DFT results

orthorhombic-phase (100) Hf0.5Zr0.5O2 on top of a-SiO2, Si atom (bonded to 3 O at 1.63 to 1.64 Å and 1 Si at 2.33 Å; 1.3 Å from the defect's centre; 5.2 Å into the amorphous SiO2 from the interface) at an O vacancy (charge 0; 5.8 Å into the amorphous SiO2 from the interface) in a stack by r²SCAN ΔSCF on HSE06 geometries (remark: atoms' shifts narrowly missed their lab check; one small model of the interface; the alloy is an ordered stand-in; the frozen core made Si's shifts 12% too large in test molecules) → E_B − ⟨E_B⟩ for Si 2p (average taken inside the amorphous SiO2 without the defect) -0.85 eV
GaAs (F-43m, No. 216), As-site S at the Ga core of the vacancy-type Frank partial dislocation, (111) stacking fault bounded by a 1/3⟨111⟩ partial running along ⟨110⟩, minimum-energy core found, linear defect density 1 per 16.0 Å by r²SCAN → d_min(S–X) in bulk, X = any neighboring atom, charge state +1 2.49 Å, Lowdin charge of S, bulk defect in charge state +1 -0.10 e
β-Si3N4(0001) with 6.0 NH2 and 6.0 NH per nm², C atom (in a molecule with no bond to the surface; bonded to 2 H and 2 C; one of 2 alike) of intact adsorbed BuOH, coverage 0.67 per nm² by HSE06 ΔSCF on r²SCAN+rVV10 geometries (remark: its lab check passed, but had no case like this) → C 1s binding energy (referenced to the vacuum level of the adsorbate-free surface, calibrated to one measured line) 289.25 eV
Zn-Sn co-doped wurtzite AlN with 12.5% Zn and 12.5% Sn on the cation sites, stress-free, single Al36Zn6Sn6N48 special quasirandom structure, collective polarization reversal through the hexagonal-BN-like intermediate by HSE06 on r²SCAN+rVV10 geometries → theoretical bandgap (at the transition state) 2.28 eV
gaseous Pt(MeCp)Cl3 by ωB97X-D3(BJ) → permanent electric dipole moment (μ) 10.14 D
vapor-phase conversion of In(CH3)3 to In((CH3)3CNH)(CH3)2 by protonolysis with (CH3)3CNH2 (byproduct CH4) by PBE0-D3(BJ)//ωB97X-D3(BJ) (remark: the same calculation in ωB97M-V missed its lab check on activation energies) → enthalpy barrier at 298 K with respect to the free reactants on the singlet potential energy surface 54.3 kJ/mol
corundum-type Ga2O3, Fe at an interstitial site (Fe_i), net charge: +2, number of unpaired electrons: 4 by HSE06 (partly with r²SCAN force constants) + T-matrix (remark: not checked against measurements; the defect's scattering is probably a little low; a charged defect's resonance can depend on the cell's size; leaves out scattering by the defect's spin or reorientation) → frequency of the lowest phonon-scattering resonance, sharp or broad, determined from scattering phase shifts 3.1 THz
GaN, complex of In substituting for Ga and a Ga vacancy defect (In_Ga–Vac_Ga), total magnetic moment 1 μB for q = -2 and 0 μB for q = -3 by HSE06 + one-dimensional multiphonon theory (remark: such values missed their lab check badly, and real capture can be far faster) → direct multiphonon electron capture cross-section at 300 K, charge state -2 7.2e-20 cm², direct multiphonon electron capture cross-section at 150 K, charge state -2 7.8e-21 cm², direct multiphonon electron capture cross-section at 450 K, charge state -2 2.1e-19 cm², electron capture coefficient C_n at 300 K by direct multiphonon capture, initial charge state -2 1.9e-12 cm³/s, activation energy of the electron capture cross-section near 300 K, charge state -2 0.07 eV
InP, P self-interstitial (P_i), charge -1, C2 symmetry, local vibrational mode: the 2nd highest of 4 found about its light atoms by r²SCAN (remark: may depend on the cell's size and k-points) → ν_harm 385 1/cm
V atom occupying an W site in amorphous W36Si14N50, mean of the per-site values by RPBE on r²SCAN geometries (remark: not checked against measurements; a learned potential made the glass; sites were chosen for an easy hop of the host's atom) → migration barrier into a neighboring W vacancy 0.81 eV
Ca-Ge co-doped wurtzite GaN with 4.17% Ca and 4.17% Ge on the cation sites, zero stress, single Ga44Ca2Ge2N48 SQS, lowest-energy unconstrained switching path found, 48 f.u. reversed by HSE06 on r²SCAN+rVV10 geometries → theoretical bandgap (at the transition state) 3.01 eV
Si(110), with one H on each top Si atom, then modified (added HCl: 1.6 per nm²), recoil ejection of SiHCl2 from the surface, kick along the outward normal to the group SiHCl2 as a whole, which has 1 Si-Si bond to the surface and whose Si lies 1.09 Å below the highest atom, 1.25 nm² cell at 0 K by r²SCAN molecular dynamics (remark: not checked against measurements) → estimated kinetic energy of outward center-of-mass motion of escaped SiHCl2 for a recoil of 4.212 eV 0.12 eV
In-Ga-O in the amorphous phase (In:Ga at. ratio 1:2), Ga atom (bonded to 4 O; 3.85 Å from the defect) at an O vacancy (charge +2; the missing O was bonded to 3 In and 1 Ga; nearest metals Ga at 2.3 Å, In at 2.3 Å, In at 2.4 Å, In at 2.7 Å and Ga at 2.9 Å) by r²SCAN (remark: not checked against measurements; a learned potential made the glass; without the cell's charged background, about 0.2 eV higher per unit of positive charge; with the core hole its sign may differ) → Ga 1s BE shift (initial state only) vs. mean Ga BE of the defect-free film 0.18 eV, initial-state chemical shift of the Ga 1s XPS binding energy from the same atom's defect-free value 0.17 eV
TaN (P-62m, No. 189), In substituting for Ta (In_Ta), most stable of the symmetry-inequivalent sites by r²SCAN → q_Bader(In) 0.97 e, In magnetic moment 0 μ_B, defect relaxation volume 3.3 Å³, shortest In-N interatomic distance 2.20 Å
ordered Hf0.5Zr0.5O2 (Pc, No. 7), Rh substituting for Hf (Rh_Hf), total magnetic moment 0 μB for q = -1 and 1 μB for q = -2 by HSE (remark: such energies were too low in their lab check) → vertical luminescence energy for conduction-band electron capture, initial defect charge -1 0.53 eV, optical ionization energy (vertical) for electron detrapping from charge -2 3.44 eV
Si3H8 on Si-terminated NiSi2(111) with a preadsorbed CH2CHCH2 density of 5.2 × 10¹⁴ cm⁻², periodic surface cell of 1.15 square nanometres by RPBE//rev-vdW-DF2 (remark: the same calculation in rev-vdW-DF2 missed its lab check on clean surfaces; the surface itself rearranges; the layer has a lower arrangement that the search missed; the search may have missed a lower arrangement of the layer) → adsorption energy E_ads (negative = bound) 0.28 eV, ΔΔE_ads vs. clean surface (positive = weaker binding) -0.01 eV